Relaxed structures from a DFT study of these cases:
- Ti on Si's site with added H near the interface of HfO2/SiO2 on Si0.75Ge0.25(001) strained to Si
- Ti on Si's site near the interface of HfO2/SiO2 on Si0.75Ge0.25(001) strained to Si

They can include metastable forms and reference structures, such as a clean host or a free molecule. Learned potentials proposed many of the starting structures, and made any amorphous part.

A periodic cell (Ge22H5Hf33O130Si99Ti, charge -1), relaxed in r2SCAN:
290
Lattice="10.8885 0 0 0 10.8885 0 1.0626 -0.3853 38.1647" pbc="T T T"
O 2.817 2.795 0.054
O 8.287 8.165 0.1
Si 4.024 3.89 0.221
Si 9.453 9.301 0.197
Si 1.572 1.778 0.33
Si 1.974 7.091 0.301
Si 4.038 9.425 0.283
Si 7.183 7.013 0.4
Si 7.471 1.84 0.495
Si 9.112 3.608 0.489
Si 0.216 8.171 1.503
Ge 2.8 0.091 1.551
Si 8.485 0.085 1.625
Si 5.644 2.813 1.618
Si 3.05 5.536 1.634
Ge 5.563 8.216 1.624
Ge 8.276 5.428 1.739
Ge 10.93 2.79 1.759
Si 4.258 1.418 2.952
Ge 1.535 4.246 2.993
Si 9.777 6.83 2.972
Si 1.487 9.558 2.977
Ge 6.991 9.657 2.964
Si 6.881 4.139 3.144
Si 4.311 6.84 3.105
Si 9.73 1.328 3.165
Si 5.587 0.084 4.373
Si 8.31 2.748 4.421
Ge 2.888 2.772 4.376
Si 0.181 5.541 4.43
Si 2.885 8.228 4.364
Ge 8.371 8.211 4.351
Si 0.211 -0.009 4.469
Si 5.622 5.527 4.531
Si 1.516 1.404 5.815
Si 6.949 1.405 5.764
Si 4.229 4.144 5.79
Si 9.708 4.128 5.763
Si 1.54 6.886 5.758
Si 7.01 6.909 5.839
Si 4.256 9.584 5.754
Si 9.709 9.558 5.796
Si 2.908 0.058 7.129
Si 8.407 5.536 7.129
Ge 8.326 0.044 7.165
Ge 5.585 2.76 7.152
Si 11.015 2.758 7.193
Ge 2.874 5.516 7.17
Ge 11.047 8.18 7.183
Si 5.633 8.288 7.202
Si 4.219 1.378 8.53
Si 1.485 4.136 8.54
Ge 7.012 4.202 8.483
Si 4.284 6.883 8.533
Si 9.634 1.421 8.613
Si 9.698 6.83 8.609
Ge 1.542 9.6 8.56
Si 6.963 9.654 8.645
Si 2.908 2.808 9.842
Si 11.017 0.043 9.936
Si 5.614 5.51 9.874
Si 8.321 8.208 9.948
Si 5.625 0.207 10.005
Ge 8.164 2.741 10.026
Si 11.068 5.463 9.973
Ge 2.948 8.204 9.984
Si 1.571 1.407 11.157
Si 4.542 3.887 11.177
Si 9.667 4.091 11.279
Si 6.963 6.822 11.288
Si 9.735 9.493 11.344
Si 4.384 9.601 11.297
Si 1.643 6.723 11.352
Si 6.337 1.958 11.515
Ge 2.988 0.12 12.554
Ge 11.05 2.657 12.558
Si 3.165 5.35 12.624
Ge 8.325 5.459 12.69
Si 11.138 8.107 12.716
Si 8.38 -0.061 12.757
Ge 5.699 8.212 12.763
H 6.037 3.141 13.925
Ge 1.65 4.028 13.854
Si 1.658 9.576 13.879
Ti 6.948 1.473 13.966
Si 9.824 1.245 14.089
Si 4.42 1.324 14.064
Si 9.742 6.785 14.112
Si 4.267 6.848 14.152
Si 7.131 4.216 14.37
Ge 7.079 9.531 14.398
Si 2.721 2.442 15.213
Si 11.019 5.167 15.218
Si 0.6 0.149 15.324
Si 8.809 2.974 15.331
Si 3.258 8.685 15.315
Si 5.025 10.367 15.438
Si 5.864 5.815 15.504
Si 8.278 7.838 15.659
O 1.642 1.331 15.765
O 10.039 3.963 15.844
O 7.018 6.863 16.003
H 0.885 5.824 16.312
O 8.176 2.153 16.632
O 3.106 3.275 16.571
O 11.23 10.22 16.74
O 2.5 8.586 16.814
O 5.11 5.417 16.904
H 5.275 10.674 16.881
O 8.962 8.083 17.146
Si 1.322 9.315 17.678
Si 7.859 2.684 18.13
Si 2.616 3.339 18.102
O 6.464 3.503 18.052
O 10.064 5.88 18.148
O 1.089 3.927 18.238
Si 5.314 4.62 18.275
Si 9.838 7.471 18.362
O 11.274 8.211 18.415
O 9.223 3.441 18.628
O 2.707 1.863 18.739
O 3.833 4.18 18.808
Si 10.516 4.447 18.77
O 2.019 10.209 18.846
O 7.48 1.464 19.104
O 5.963 5.529 19.459
Si 2.092 0.713 19.665
O 9.048 7.693 19.801
O 0.582 1.221 20.033
O 6.685 10.045 20.14
Si 7.546 0.525 20.399
O 10.719 4.685 20.357
O 9.137 0.228 20.62
O 2.942 0.549 21.034
Si 6.39 5.147 20.968
Si 10.414 0.999 21.206
O 7.835 4.501 21.265
Si 9.214 7.955 21.388
Hf 6.011 8.763 21.45
O 5.287 4.117 21.606
O 6.379 6.621 21.674
O 7.073 1.199 21.786
O 3.259 5.732 21.824
O 10.361 8.935 21.776
Hf 9.733 4.434 21.969
O 10.053 2.385 22.054
O 4.158 8.206 22.051
O 7.86 8.524 22.204
O 2.842 3.121 22.327
Si 3.889 4.336 22.349
O 9.344 6.548 22.252
O 1.557 7.674 22.31
O 11.081 0.26 22.491
Si 3.02 7.16 22.529
O 5.423 10.235 22.725
Hf 3.14 1.011 22.936
O 11.295 4.789 23.302
Hf 0.705 9.213 23.287
O 2.601 9.93 23.448
Hf 7.586 6.598 23.482
Hf 6.583 0.828 23.672
O 4.901 1.925 23.725
O 1.596 1.793 23.904
O 3.843 4.568 24.01
O 6.47 4.975 23.983
Hf 10.441 1.519 24.105
O 8.862 4.837 24.118
O 8.413 1.956 24.155
O 3.35 7.177 24.205
O 5.886 7.582 24.203
Hf 1.846 3.807 24.333
Hf 4.453 9.164 24.273
O 11.465 7.808 24.82
Hf 10.429 6.012 24.883
O 8.726 7.429 24.939
O 10.636 10.582 24.888
O 6.219 10.129 25.044
Hf 5.041 5.897 25.142
O 3.715 0.319 25.217
Hf 7.508 3.58 25.168
O 10.997 3.049 25.415
O 1.377 5.459 25.624
O 6.581 1.651 25.691
Hf 4.54 2.177 25.863
O 2.717 2.991 26.062
O 5.589 3.988 26.096
Hf 2.158 7.297 26.166
O 3.715 8.753 26.179
O 6.695 6.257 26.484
O 3.759 6.002 26.666
O 8.601 9.751 26.673
O 9.788 5.98 26.761
Hf 6.82 -0.257 26.905
Hf 8.297 7.567 26.932
Hf 10.521 10.401 26.943
O 1.452 0.756 27.005
O 1.282 9.103 27.022
O 7.995 3.741 27.062
Hf 3.021 10.456 27.052
O 9.919 1.432 27.191
Hf 0.937 2.696 27.313
O 4.689 0.881 27.505
O 6.485 8.81 27.71
Hf 6.507 4.9 28.048
O 1.945 6.888 28.225
O 9.973 7.932 28.168
O 7.26 1.12 28.343
O 10.387 3.898 28.354
Hf 8.874 2.479 28.532
O 2.234 3.777 28.475
O 4.898 3.666 28.622
Hf 3.38 5.454 28.652
O 8.023 6.158 28.701
Hf 9.955 5.84 28.902
O 5.222 6.38 29.004
O 2.77 9.707 29.02
O 10.615 10.318 29.027
Hf 0.832 8.497 29.131
Hf 5.59 1.867 29.358
O 0.916 1.852 29.499
Hf 5.754 8.322 29.54
O 7.294 3.454 29.556
O 5.403 10.483 29.82
O 3.718 1.499 30.045
O 11.064 6.924 30.264
O 9.272 1.868 30.427
Hf 2.345 2.959 30.355
O 2.891 5.103 30.535
O 7.372 8.203 30.515
Hf 10.89 0.476 30.739
Hf 3.597 10.356 30.675
O 9.529 4.658 30.88
O 4.392 8.464 31.039
O 0.912 9.35 31.039
O 5.838 2.498 31.389
Hf 7.919 3.235 31.549
O 1.936 0.848 31.75
O 1.039 3.676 31.805
Si 10.562 4.495 32.104
Si 7.7 8.393 32.086
O 3.486 3.37 32.221
O 7.058 4.921 32.215
O 9.16 7.826 32.344
Hf 11.153 7.86 32.298
O 9.869 0.083 32.43
O 2.379 7.203 32.41
O 7.454 9.938 32.468
Hf 2.499 5.175 32.617
Si 4.819 2.594 32.666
O 7.791 1.692 32.77
O 11.221 5.804 32.771
O 6.485 7.58 32.896
O 3.197 9.83 32.851
O 4.249 1.107 33.029
Si 8.396 0.236 33.078
Si 2.735 0.469 33.143
O 4.707 5.935 33.085
Hf 4.039 7.943 33.114
O 9.73 3.583 33.197
Si 6.357 5.927 33.234
O 5.423 3.321 33.993
O 11.173 8.726 34.077
O 1.904 0.779 34.454
O 2.424 5.191 34.575
O 7.166 5.832 34.645
O 8.243 0.064 34.7
Si 9.952 3.434 34.866
O 3.397 7.601 34.963
O 11.481 2.883 35.189
O 8.753 2.51 35.391
O 9.616 4.918 35.396
O 9.235 7.471 35.374
O 3.461 2.546 35.456
Si 5.088 2.801 35.525
Si 10.732 8.143 35.513
O 6.162 1.561 35.643
Si 1.931 1.963 35.577
Si 8.467 6.063 35.608
Si 2.416 6.444 35.599
Si 7.775 1.242 35.708
O 11.794 6.973 35.854
O 5.425 3.797 36.769
O 10.796 9.218 36.755
O 1.834 1.279 37.036
O 2.818 5.882 37.068
O 7.853 5.991 37.105
O 8.091 0.796 37.213
H 5.744 9.615 37.235
H 10.657 3.652 37.325
O 3.986 7.942 37.961

A periodic cell (Ge22H5Hf33O130Si99Ti, net moment 1 μB), relaxed in r2SCAN:
290
Lattice="10.8885 0 0 0 10.8885 0 1.0626 -0.3853 38.1647" pbc="T T T"
O 2.845 2.782 0.067
O 8.316 8.149 0.117
Si 4.051 3.88 0.21
Si 9.481 9.285 0.191
Si 1.6 1.763 0.322
Si 2.006 7.073 0.287
Si 4.079 9.403 0.269
Si 7.212 6.993 0.396
Si 7.511 1.816 0.477
Si 9.152 3.585 0.475
Ge 2.838 0.072 1.531
Si 0.251 8.156 1.486
Si 8.523 0.066 1.625
Si 5.683 2.793 1.586
Si 3.078 5.522 1.629
Ge 5.597 8.196 1.622
Ge 8.315 5.404 1.724
Ge 0.075 2.77 1.758
Si 4.306 1.399 2.921
Si 9.82 6.808 2.949
Ge 1.567 4.228 2.988
Si 1.527 9.537 2.955
Ge 7.029 9.63 2.959
Si 6.918 4.103 3.113
Si 4.343 6.821 3.099
Si 9.774 1.307 3.165
Ge 2.944 2.754 4.345
Ge 8.416 8.178 4.337
Si 5.626 0.069 4.355
Si 8.345 2.728 4.406
Si 0.213 5.528 4.423
Si 2.917 8.216 4.354
Si 0.268 -0.032 4.456
Si 5.659 5.482 4.495
Si 6.993 1.382 5.749
Si 9.73 4.114 5.748
Si 1.577 6.872 5.749
Si 4.29 9.58 5.735
Si 1.598 1.383 5.785
Si 4.269 4.123 5.777
Si 7.051 6.84 5.797
Si 9.756 9.534 5.769
Ge 8.38 0.02 7.138
Si 0.202 2.749 7.115
Ge 5.622 2.731 7.134
Si 5.669 8.227 7.107
Si 2.971 0.055 7.153
Ge 2.921 5.505 7.157
Si 8.42 5.49 7.153
Ge 11.082 8.164 7.172
Si 9.77 1.392 8.524
Si 1.52 4.119 8.5
Ge 7.016 4.134 8.522
Si 4.334 6.89 8.503
Si 7.02 9.528 8.527
Ge 1.579 9.585 8.549
Si 4.304 1.374 8.569
Si 9.73 6.812 8.595
Si 2.914 2.802 9.832
Si 5.718 0.017 9.896
Si 11.066 0.025 9.938
Ge 8.375 2.712 9.939
Si 5.66 5.544 9.873
Si 11.107 5.46 9.943
Si 8.372 8.2 9.943
Ge 2.979 8.203 9.972
Si 1.601 1.413 11.168
Si 4.227 4.241 11.162
Si 9.723 4.118 11.284
Si 1.557 6.833 11.334
Si 7.002 6.84 11.295
Si 4.403 9.594 11.3
Si 7.021 1.319 11.359
Si 9.704 9.558 11.368
Ge 3.064 0.178 12.578
Ge 11.064 2.657 12.559
Ti 5.489 2.747 12.743
Si 2.971 5.521 12.678
Ge 8.395 5.513 12.702
Si 11.124 8.22 12.708
Si 8.315 -0.026 12.817
Ge 5.684 8.186 12.757
H 7.21 2.903 13.131
Ge 1.612 4.035 13.889
Si 1.706 9.633 13.897
Si 9.771 1.302 14.07
Si 9.805 6.851 14.121
Si 4.233 6.87 14.166
Si 7.137 4.106 14.251
Si 4.329 1.263 14.388
Ge 7.031 9.493 14.376
Si 0.53 0.167 15.325
Si 2.592 2.458 15.322
Si 11.02 5.215 15.27
Si 8.849 2.977 15.408
Si 3.239 8.682 15.389
Si 5.829 5.748 15.466
Si 8.267 7.813 15.64
Si 5.054 10.264 15.551
O 1.423 1.437 15.851
O 9.974 4.079 15.897
O 7.077 6.716 15.886
H 0.909 5.854 16.355
O 3.008 3.336 16.622
O 8.269 2.194 16.72
O 11.162 10.182 16.697
O 2.418 8.554 16.839
O 5.112 5.396 16.885
H 5.333 10.592 16.979
O 8.878 8.062 17.151
Si 1.25 9.323 17.69
O 6.496 3.546 18.035
Si 7.88 2.717 18.202
Si 2.589 3.382 18.178
O 10.03 5.904 18.17
O 1.074 3.984 18.32
Si 5.327 4.636 18.29
Si 9.762 7.487 18.392
O 11.186 8.251 18.438
O 9.227 3.474 18.735
O 2.689 1.895 18.777
O 3.848 4.202 18.826
O 1.967 10.255 18.806
Si 10.502 4.504 18.858
O 7.437 1.501 19.145
O 5.967 5.563 19.455
Si 2.059 0.729 19.684
O 8.969 7.713 19.817
O 11.441 1.238 20.043
O 6.651 10.062 20.149
Si 7.518 0.535 20.425
O 10.718 4.788 20.424
O 9.113 0.24 20.608
O 2.909 0.531 21.04
Si 6.38 5.179 20.978
Si 10.381 1.014 21.216
O 7.819 4.517 21.26
Si 9.177 7.977 21.408
Hf 5.984 8.789 21.481
O 5.271 4.147 21.596
O 6.372 6.652 21.679
O 7.062 1.2 21.815
O 3.234 5.74 21.826
O 10.351 8.94 21.753
Hf 9.7 4.449 22.012
O 4.134 8.213 22.044
O 10.028 2.404 22.053
O 7.839 8.564 22.234
O 2.843 3.119 22.32
O 9.306 6.571 22.268
O 1.535 7.681 22.314
Si 3.874 4.347 22.351
O 11.034 0.265 22.5
Si 2.999 7.168 22.533
O 5.371 10.266 22.742
Hf 3.138 1.012 22.947
O 11.28 4.798 23.32
Hf 0.68 9.217 23.29
Hf 7.565 6.626 23.509
O 2.571 9.936 23.457
Hf 6.566 0.833 23.702
O 4.891 1.941 23.747
O 1.582 1.796 23.895
O 3.826 4.58 24.009
O 6.456 4.992 23.981
Hf 10.425 1.522 24.12
O 8.847 4.85 24.123
O 8.399 1.969 24.166
O 3.331 7.189 24.209
O 5.862 7.601 24.209
Hf 1.834 3.81 24.339
Hf 4.423 9.178 24.293
O 11.45 7.812 24.825
Hf 10.417 6.019 24.901
O 10.621 10.585 24.896
O 8.718 7.441 24.958
Hf 5.023 5.904 25.145
O 6.209 10.129 25.055
O 3.705 0.317 25.219
Hf 7.489 3.59 25.175
O 10.989 3.052 25.421
O 1.367 5.462 25.634
O 6.57 1.654 25.708
Hf 4.529 2.181 25.881
O 2.705 2.993 26.063
O 5.573 3.993 26.091
Hf 2.143 7.299 26.174
O 3.703 8.754 26.195
O 6.688 6.253 26.482
O 3.747 6.005 26.67
O 8.589 9.755 26.687
O 9.778 5.979 26.774
Hf 6.804 -0.262 26.921
O 1.442 0.757 27.008
Hf 8.284 7.571 26.95
O 1.267 9.102 27.03
Hf 10.508 10.403 26.952
O 7.984 3.74 27.066
Hf 3.006 10.456 27.066
O 9.912 1.435 27.194
Hf 0.927 2.697 27.32
O 4.68 0.872 27.512
O 6.481 8.796 27.715
Hf 6.497 4.899 28.052
O 1.934 6.887 28.233
O 9.96 7.93 28.183
O 7.254 1.116 28.351
O 10.378 3.896 28.361
Hf 8.864 2.478 28.536
O 2.229 3.774 28.48
O 4.892 3.652 28.613
Hf 3.367 5.454 28.654
O 8.009 6.156 28.709
Hf 9.942 5.837 28.913
O 5.212 6.37 29.007
O 2.757 9.704 29.026
O 10.607 10.318 29.034
Hf 0.821 8.495 29.137
Hf 5.586 1.864 29.362
O 0.913 1.85 29.504
Hf 5.753 8.31 29.548
O 7.287 3.454 29.561
O 5.398 10.466 29.816
O 3.717 1.49 30.053
O 11.058 6.919 30.273
O 9.267 1.866 30.431
Hf 2.345 2.951 30.359
O 2.894 5.095 30.54
O 7.372 8.189 30.522
Hf 10.888 0.474 30.743
Hf 3.596 10.346 30.677
O 9.525 4.653 30.889
O 4.389 8.452 31.044
O 0.907 9.345 31.045
O 5.838 2.489 31.392
Hf 7.916 3.228 31.551
O 1.935 0.841 31.757
O 1.04 3.671 31.808
Si 10.563 4.488 32.108
Si 7.699 8.389 32.092
O 3.487 3.362 32.229
O 7.06 4.916 32.221
Hf 11.152 7.851 32.297
O 9.867 0.078 32.433
O 2.379 7.195 32.415
O 9.159 7.827 32.359
O 7.449 9.936 32.463
Hf 2.499 5.167 32.616
Si 4.82 2.584 32.667
O 7.79 1.69 32.782
O 11.22 5.796 32.779
O 6.485 7.576 32.906
O 3.199 9.821 32.854
O 4.252 1.099 33.037
Si 8.393 0.23 33.075
Si 2.737 0.459 33.145
O 4.71 5.926 33.094
Hf 4.041 7.934 33.114
O 9.737 3.571 33.204
Si 6.36 5.922 33.239
O 5.433 3.306 33.995
O 11.189 8.711 34.083
O 1.914 0.767 34.462
O 2.424 5.177 34.578
O 8.246 0.048 34.698
O 7.174 5.825 34.651
Si 9.964 3.421 34.867
O 3.402 7.592 34.969
O 11.493 2.873 35.198
O 8.772 2.494 35.406
O 9.626 4.902 35.407
O 9.249 7.459 35.386
O 3.475 2.535 35.47
Si 5.102 2.79 35.523
Si 10.747 8.129 35.514
Si 1.943 1.954 35.577
Si 8.479 6.05 35.606
Si 2.425 6.431 35.596
Si 7.791 1.226 35.706
O 6.179 1.555 35.664
O 11.806 6.962 35.877
O 5.438 3.794 36.765
O 10.81 9.21 36.756
O 1.851 1.27 37.042
O 2.84 5.862 37.065
O 7.868 5.978 37.109
O 8.121 0.761 37.208
H 5.795 9.589 37.226
H 10.717 3.636 37.324
O 4.028 7.918 37.958

A periodic cell (Ge22H5Hf33O130Si99Ti, net moment 1 μB), relaxed in r2SCAN:
290
Lattice="10.8885 0 0 0 10.8885 0 1.0626 -0.3853 38.1647" pbc="T T T"
O 2.833 2.777 0.078
O 8.302 8.145 0.126
Si 4.043 3.87 0.218
Si 9.471 9.276 0.196
Si 1.589 1.755 0.325
Si 1.994 7.062 0.29
Si 4.066 9.393 0.275
Si 7.2 6.986 0.398
Si 7.502 1.806 0.481
Si 9.141 3.576 0.481
Ge 2.824 0.063 1.533
Si 0.238 8.142 1.491
Si 8.512 0.057 1.633
Si 5.672 2.778 1.592
Si 3.065 5.512 1.635
Ge 5.582 8.185 1.627
Ge 8.298 5.394 1.727
Ge 0.061 2.758 1.764
Si 4.291 1.385 2.925
Ge 1.552 4.217 2.993
Si 9.803 6.796 2.953
Si 1.513 9.528 2.957
Ge 7.014 9.621 2.964
Si 6.905 4.092 3.118
Si 4.328 6.811 3.107
Si 9.761 1.298 3.175
Ge 2.93 2.742 4.35
Ge 8.397 8.164 4.34
Si 5.605 0.053 4.362
Si 8.33 2.718 4.416
Si 0.193 5.513 4.426
Si 2.899 8.207 4.359
Si 0.258 -0.043 4.464
Si 5.642 5.467 4.502
Si 1.554 6.862 5.747
Si 4.274 9.561 5.748
Si 1.593 1.371 5.795
Si 6.965 1.373 5.751
Si 4.251 4.107 5.785
Si 9.716 4.102 5.761
Si 7.037 6.82 5.802
Si 9.74 9.52 5.767
Ge 8.361 0.015 7.125
Si 11.073 2.724 7.126
Si 5.636 8.186 7.117
Si 2.959 0.039 7.172
Ge 5.616 2.733 7.155
Ge 2.903 5.5 7.155
Si 8.4 5.475 7.166
Ge 11.059 8.148 7.173
Si 9.733 1.38 8.526
Si 1.471 4.144 8.494
Si 4.308 6.851 8.533
Si 7.014 9.494 8.495
Ge 1.554 9.571 8.546
Si 4.286 1.38 8.582
Ge 6.998 4.136 8.552
Si 9.705 6.806 8.602
Si 2.872 2.852 9.834
Si 5.752 -0.039 9.907
Si 11.019 -0.003 9.916
Ge 8.344 2.689 9.949
Si 5.596 5.484 9.92
Si 11.069 5.456 9.966
Ge 2.945 8.187 9.964
Si 8.335 8.181 9.955
Si 1.532 1.405 11.128
Si 4.346 4.111 11.342
Si 9.686 4.098 11.297
Si 1.554 6.803 11.344
Si 6.957 6.815 11.296
Si 4.386 9.544 11.311
Si 6.983 1.376 11.411
Si 9.666 9.549 11.369
Ti 4.504 1.632 11.478
Ge 2.86 0.026 12.61
Ge 11.066 2.674 12.572
Ge 8.299 5.444 12.706
Si 2.996 5.515 12.68
Si 11.036 8.137 12.686
Si 8.309 0.001 12.802
Ge 5.694 8.185 12.787
H 6.164 3.195 13.691
Ge 1.607 4.065 13.899
Si 1.566 9.513 13.93
Si 4.365 1.368 14.035
Si 9.763 1.326 14.078
Si 9.705 6.804 14.103
Si 4.231 6.882 14.191
Si 7.072 4.177 14.343
Ge 7.031 9.555 14.375
Si 2.685 2.463 15.224
Si 0.533 0.178 15.329
Si 10.973 5.214 15.253
Si 8.792 2.985 15.404
Si 3.249 8.729 15.365
Si 4.996 10.417 15.373
Si 5.846 5.812 15.52
O 1.573 1.367 15.739
Si 8.251 7.867 15.654
O 9.946 4.066 15.887
O 6.997 6.879 15.978
H 0.856 5.883 16.325
O 3.086 3.274 16.58
O 8.259 2.167 16.72
O 11.196 10.249 16.741
H 5.212 -0.048 16.788
O 2.463 8.623 16.837
O 5.089 5.452 16.919
O 8.94 8.092 17.133
Si 1.285 9.354 17.705
O 6.513 3.579 18.005
Si 2.614 3.357 18.123
Si 7.882 2.727 18.191
O 10.058 5.907 18.164
O 1.095 3.969 18.25
Si 5.327 4.647 18.29
Si 9.804 7.494 18.377
O 11.233 8.249 18.421
O 2.694 1.879 18.747
O 9.242 3.477 18.706
O 3.852 4.179 18.808
Si 10.531 4.491 18.822
O 1.986 10.246 18.858
O 7.424 1.54 19.165
O 5.962 5.555 19.471
Si 2.08 0.743 19.697
O 9.007 7.722 19.802
O 0.577 1.262 20.057
O 6.669 10.079 20.152
Si 7.531 0.555 20.428
O 10.756 4.752 20.394
O 9.129 0.265 20.592
O 2.939 0.564 21.049
Si 6.395 5.178 20.985
Si 10.395 1.029 21.218
O 7.841 4.527 21.261
Si 9.203 7.984 21.394
Hf 6.004 8.798 21.477
O 5.293 4.144 21.614
O 6.387 6.655 21.681
O 10.372 8.95 21.746
O 7.086 1.206 21.829
O 3.26 5.748 21.829
Hf 9.733 4.463 21.991
O 10.04 2.415 22.062
O 4.154 8.224 22.05
O 7.861 8.566 22.22
O 2.855 3.133 22.337
O 9.332 6.578 22.254
O 1.555 7.689 22.313
Si 3.893 4.355 22.361
O 11.04 0.273 22.501
Si 3.018 7.176 22.534
O 5.397 10.27 22.745
Hf 3.154 1.025 22.959
O 11.299 4.809 23.314
Hf 0.696 9.226 23.287
Hf 7.587 6.628 23.499
O 2.587 9.946 23.456
Hf 6.582 0.84 23.71
O 4.908 1.952 23.754
O 1.592 1.803 23.9
O 3.842 4.592 24.018
O 6.474 5 23.986
Hf 10.437 1.531 24.12
O 8.865 4.856 24.117
O 8.412 1.974 24.175
O 3.349 7.198 24.21
O 5.883 7.607 24.208
Hf 1.849 3.818 24.34
Hf 4.442 9.182 24.29
O 11.465 7.819 24.822
Hf 10.432 6.025 24.898
O 10.636 10.592 24.896
O 8.732 7.445 24.954
Hf 5.043 5.915 25.149
O 6.22 10.135 25.061
O 3.718 0.329 25.221
Hf 7.508 3.599 25.175
O 11.001 3.064 25.422
O 1.381 5.471 25.634
O 6.585 1.661 25.717
Hf 4.545 2.191 25.888
O 2.719 3 26.065
O 5.592 4.003 26.095
Hf 2.158 7.307 26.172
O 3.717 8.763 26.193
O 6.701 6.262 26.488
O 3.761 6.014 26.671
O 8.602 9.759 26.688
O 9.79 5.984 26.773
Hf 6.818 -0.257 26.925
Hf 8.298 7.576 26.947
Hf 10.521 10.409 26.95
O 1.454 0.764 27.01
O 1.28 9.108 27.03
O 7.998 3.747 27.069
Hf 3.02 10.464 27.064
O 9.923 1.442 27.194
Hf 0.938 2.703 27.318
O 4.692 0.877 27.517
O 6.494 8.802 27.72
Hf 6.509 4.903 28.053
O 1.944 6.892 28.233
O 9.972 7.933 28.183
O 7.267 1.119 28.358
O 10.39 3.901 28.364
Hf 8.876 2.483 28.538
O 2.239 3.778 28.481
O 4.903 3.653 28.612
Hf 3.377 5.459 28.653
O 8.022 6.159 28.711
Hf 9.954 5.842 28.911
O 5.222 6.373 29.01
O 2.769 9.709 29.026
O 10.618 10.322 29.034
Hf 0.833 8.5 29.137
Hf 5.596 1.867 29.364
O 0.921 1.854 29.507
Hf 5.761 8.313 29.549
O 7.296 3.456 29.563
O 5.407 10.469 29.82
O 3.726 1.494 30.056
O 11.067 6.925 30.275
O 9.276 1.87 30.434
Hf 2.354 2.955 30.359
O 2.903 5.099 30.54
O 7.379 8.189 30.525
Hf 10.896 0.477 30.743
Hf 3.604 10.349 30.678
O 9.532 4.656 30.893
O 4.397 8.455 31.047
O 0.916 9.349 31.046
O 5.846 2.492 31.396
Hf 7.924 3.231 31.552
O 1.943 0.844 31.759
O 1.048 3.675 31.809
Si 10.57 4.491 32.111
Si 7.704 8.391 32.094
O 3.494 3.365 32.23
O 7.066 4.917 32.223
Hf 11.157 7.855 32.297
O 9.875 0.079 32.434
O 2.385 7.199 32.417
O 9.165 7.829 32.363
O 7.454 9.939 32.464
Hf 2.506 5.171 32.614
Si 4.826 2.587 32.67
O 7.799 1.692 32.785
O 11.226 5.8 32.781
O 6.491 7.578 32.909
O 3.207 9.824 32.858
O 4.257 1.103 33.043
Si 8.4 0.232 33.075
Si 2.743 0.462 33.147
O 4.715 5.929 33.093
Hf 4.046 7.938 33.115
O 9.745 3.574 33.208
Si 6.365 5.924 33.239
O 5.435 3.309 34.001
O 11.191 8.711 34.088
O 1.916 0.768 34.463
O 2.429 5.175 34.577
O 8.251 0.047 34.698
O 7.175 5.824 34.652
Si 9.967 3.421 34.869
O 3.407 7.589 34.973
O 11.495 2.874 35.204
O 8.777 2.492 35.41
O 9.627 4.9 35.414
O 9.25 7.456 35.392
O 3.477 2.531 35.478
Si 5.104 2.787 35.526
Si 10.749 8.125 35.516
Si 1.944 1.953 35.579
Si 8.479 6.048 35.608
Si 2.428 6.428 35.596
Si 7.794 1.224 35.706
O 6.182 1.554 35.665
O 11.81 6.961 35.88
O 5.436 3.785 36.776
O 10.806 9.202 36.764
O 1.845 1.266 37.044
O 2.837 5.853 37.066
O 7.862 5.975 37.109
O 8.12 0.755 37.209
H 5.783 9.579 37.233
H 10.709 3.628 37.331
O 4.012 7.912 37.966
